* orthorhombic HfZrTi6N8 (Fmmm): DFT (LDA) density of states within about 0.4 eV of the Fermi energy 0.408 states/eV per atom
* monoclinic SnGe4 (C2/m), Sb-for-Sn substitution (Sb_Sn), 1/6 substitution: DFT (LDA) density of states within about 0.4 eV of the Fermi energy 0.218 states/eV per atom
* Pt6AlIn (Fm-3m): DFT (LDA) density of states within about 0.4 eV of the Fermi energy 0.641 states/eV per atom
* tetragonal Mo3B2 (P4/mbm), Y-for-Mo substitution (Y_Mo) (12-fold site), 4.17% Y-doped: DFT-r2SCAN density of states within about 0.4 eV of the Fermi energy 0.486 states/eV per atom
* cubic ScAgZn2 (Fm-3m), La-for-Sc substitution (La_Sc), 1/8 substitution: optB88-vdW density of states within about 0.4 eV of the Fermi energy 0.431 states/eV per atom
* tetragonal Ni2CuSn (P4/mmm): WC density of states within about 0.4 eV of the Fermi energy 0.522 states/eV per atom
* CaPd2Ag4 (I4/mmm), neutral Pd vacancy, 28-atom cell: DFT-PBEsol density of states within about 0.4 eV of the Fermi energy 0.341 states/eV per atom
* monoclinic Ti5Mo3C2N2 (C2), neutral missing Ti atom (V_Ti) (site 1 of 4), 36-atom host supercell: r2SCAN+SOC density of states within about 0.4 eV of the Fermi energy 0.506 states/eV per atom
* HfTaAg (P4/nmm), Mo substituting for Ta, 1 in 8: optB88-vdW density of states within about 0.4 eV of the Fermi energy 0.786 states/eV per atom
* monoclinic ZrTiSeTe3 (Pm): r2SCAN+rVV10 density of states within about 0.4 eV of the Fermi energy 0.367 states/eV per atom
* tetragonal AuAgIn4 (P4/mmm), Cd-for-Ag substitution (Cd_Ag), 1/4 substitution: DFT-r2SCAN (remark: doubtful) density of states within about 0.4 eV of the Fermi energy 0.325 states/eV per atom
* monoclinic LuWO4 (P2/c), Re-for-W substitution (Re_W), 1/4 substitution: DFT-r2SCAN (remark: doubtful: the average over energy may be far from the value at the Fermi level itself, and can even change the other way) density of states within about 0.4 eV of the Fermi energy 0.150 states/eV per atom, spin polarization near E_F -72.88 %
* hexagonal Pt3In2 (P6_3/mmc), Bi-for-Pt substitution (Bi_Pt), 1/24 substitution: optB88-vdW density of states within about 0.4 eV of the Fermi energy 0.292 states/eV per atom
* tetragonal ZrWCoSi2 (I-4m2), neutral missing Co atom (V_Co), 25-atom host supercell: DFT-r2SCAN density of states within about 0.4 eV of the Fermi energy 0.663 states/eV per atom, spin polarization near E_F -17.27 %, net spin magnetisation per cell 9.025 μB, largest on-site spin moment 1.502 μB
* tetragonal Ru2Pt2NiAl5 (P4/mmm), neutral missing Ru atom (V_Ru), 40-atom host supercell: DFT-PBEsol density of states within about 0.4 eV of the Fermi energy 0.374 states/eV per atom
* tetragonal Pd7SnP2Te2 (I4/mmm), S-for-P substitution (S_P), 12.5% S-doped: DFT-HSE06 density of states within about 0.4 eV of the Fermi energy 0.321 states/eV per atom